tetragonal MgCs2Cl4(1 0 0) slab in I4/mmm, 10.1 Å thick
functional: DFT-LDA
electron affinity (EA): 1.2 eV

rhombohedral Tl3AsS3 in R3m, As-site Sn (SnAs), (0001)-oriented, in-plane biaxial strain of +1.6%, 1 of 4 sites doped
functional: LAK
remark: doubtful: it relaxed to a cell whose proportions differ from the given one's by over 8%
total spin moment ms of the cell: 1 Bohr magnetons
maximum spin magnetic moment on a single atom: 0.243 Bohr magnetons

tetragonal Sc4SbTe3(1 0 0) slab in I4/mmm, 5.8 Å thick
functional: r²SCAN+SOC
workfunction: 3.7 eV

rhombohedral Ga2In2P3As in R3m, neutral H in an interstitial position (H_{i}), 48-site supercell
functional: BLYP
remark: doubtful
total spin moment ms of the cell: 0.455 Bohr magnetons
maximum spin magnetic moment on a single atom: 0.106 Bohr magnetons

tetragonal Zn3NiZr4(1 1 0) slab in P4/mmm, 9.2 Å thick
functional: DFT (PBEsol)
γ_surf: 1.8 J m-2

tetragonal Si4C in I4_1/amd
functional: DFT (PBEsol)
atomic volume: 16 Å³/atom

monoclinic AgLaSrTe3 in P2_1/m
functional: r2SCAN meta-GGA
mean separation ⟨d⟩ between strontium and its 6 closest neighbors: 3.306 Å

triclinic Hf3Lu4O12 in P-1
functional: HSE06 hybrid DFT
theoretical VBM–CBM gap: 6.2 eV

tetragonal Ag2RuFeO8 in I-4
functional: r2SCAN meta-GGA
remark: doubtful
mean separation ⟨d⟩ between ruthenium and its 4 closest neighbors: 1.728 Å

orthorhombic Au5Pd3 in Cmmm
functional: EAM (force field)
Debye temperature derived from elastic moduli: 193.6 K

hexagonal CuMgP in P6_3/mmc, Mg-site Au (AuMg), 1 out of 24
functional: rVV10
N(E) within ~0.4 eV of EF: 0.116 states/eV per atom

cubic IrMoZrHf in F-43m
functional: DFT (PBEsol)
ΔHf: -0.5 eV per atom

hexagonal Ga3Pt2Sc3(10-10) slab in P-62m, 6.1 Å thick
functional: optB88-vdW
remark: doubtful: it includes the strain energy of another functional's geometry
γ_surf: 1.7 J m-2

monoclinic ZrHf3SeTe7 in Cm, freestanding sheet, 2-layer slab
functional: OFR2
workfunction: 4.8 eV

trigonal Y3SeS2 in P-3m1, neutral vacant Y site (VY) (next to 3 S and 3 Se), 24-site supercell
functional: r2SCAN meta-GGA
N(E) within ~0.4 eV of EF: 0.377 states/eV per atom

trigonal Pb6S5Se in P-3m1
functional: r²SCAN+rVV10
theoretical largest gap near EF: 0.574 eV
theoretical energy gap between occupied and unoccupied states: 0.574 eV